Calculations on the K-Pd-Bi compound KPd2Bi2 [C2/m, no. 12] with r2SCAN+rVV10 yield a 6p-projected electron count per Bi site in the occupied bands of 3.4 and a centre of gravity of the occupied Bi 6p states with respect to the Fermi energy of -2.95 eV. Calculations on the gold zinc antimonide Au8Zn2Sb [C2/m, no. 12] with r²SCAN yield a 5d-projected electron count per Au site in the occupied bands of 9.8, a centre of gravity of the occupied Au 5d states with respect to the Fermi energy of -4.61 eV, a 3d-projected electron count per Zn site in the occupied bands of 10, a centre of gravity of the occupied Zn 3d states with respect to the Fermi energy of -7.74 eV, a 5s-projected electron count per Sb site in the occupied bands of 1.9 and a centre of gravity of the occupied Sb 5s states with respect to the Fermi energy of -9.36 eV. Calculations on the lanthanum gallium selenide LaGaSe2 [P2_1/m, no. 11] with r2SCAN+rVV10 yield a 4p-projected electron count per Se site in the occupied bands of 4.5 and a centre of gravity of the occupied Se 4p states with respect to the top of the valence band of -2.95 eV. Calculations on the Ba-Ni-Zn-Ga compound BaNiZn2Ga [P4/mmm, no. 123] with r²SCAN yield a 5p-projected electron count per Ba site in the occupied bands of 5.9, a centre of gravity of the occupied Ba 5p states with respect to the Fermi energy of -13.84 eV, a 3d-projected electron count per Ni site in the occupied bands of 9.0, a centre of gravity of the occupied Ni 3d states with respect to the Fermi energy of -2.35 eV, a 3d-projected electron count per Zn site in the occupied bands of 10 and a centre of gravity of the occupied Zn 3d states with respect to the Fermi energy of -7.37 eV.